Computed values

* As1 Ga1 In3 P3 (Pm), under biaxial strain of -1.5% in the (001) plane: PBEsol (remark: without LO-TO splitting) top optical phonon 351 cm⁻¹
* L1₂-ordered Pt3Ag, +2% [110] uniaxial strain: r2SCAN (remark: without LO-TO splitting) top optical phonon 199 cm⁻¹
* Co1 Fe5 (Cmmm), cell parameters taken from Fe5Ir: PBEsol (remark: without LO-TO splitting) top optical phonon 285 cm⁻¹
* Ag1 Na1 S1 (P6_3/mmc): PBEsol (remark: without LO-TO splitting) top optical phonon 222 cm⁻¹
* As2 Cd1 Sn2 (R-3m): r2SCAN (remark: without LO-TO splitting) top optical phonon 184 cm⁻¹
* Cd1 S3 Zn2 (I-4m2), under biaxial strain of +1.5% in the (001) plane: PBEsol (remark: without LO-TO splitting) top optical phonon 310 cm⁻¹
* F6 Lu1 Na1 Rb2 (I4/m): PBEsol (remark: without LO-TO splitting) top optical phonon 493 cm⁻¹
* Ge1 Si4 (I-4m2): PBEsol (remark: without LO-TO splitting) top optical phonon 493 cm⁻¹
* Cu1 Hf1 Rh1 Si2 (I-4m2): PET-OMat-S (machine-learned potential) (remark: without LO-TO splitting) top optical phonon 516 cm⁻¹
* Al1 As2 In3 P2 (Amm2), +1.5% [001] uniaxial strain: r2SCAN (remark: without LO-TO splitting) top optical phonon 360 cm⁻¹
* Ga1 In1 O3 (Cmc2_1): PET-MAD-S 1.6+D3(BJ) (machine-learned potential) (remark: without LO-TO splitting) top optical phonon 724 cm⁻¹
* GaAl2N3 (Imm2), at 20 GPa: PBEsol (remark: without LO-TO splitting) top optical phonon 803 cm⁻¹
* LiSbSe2 (R-3m): PET-OMat-S (machine-learned potential) (remark: without LO-TO splitting) top optical phonon 230 cm⁻¹
* As2 Ba1 Be2 (I4/mmm): MACE-MPA-0 (machine-learned potential) (remark: without LO-TO splitting) top optical phonon 544 cm⁻¹
* Ga1 H4 Rb1 (F-43m), (111) biaxial strain, ε∥ = +1%, ε⊥ = 0: r2SCAN (remark: without LO-TO splitting) top optical phonon 1864 cm⁻¹
* Zr4Hf3TiGe4 (I-42m): PBEsol (remark: without LO-TO splitting) top optical phonon 277 cm⁻¹